Cs2Zn2CrTe4 in C2/m by r2SCAN+rVV10 => E_form -0.80 eV atom⁻¹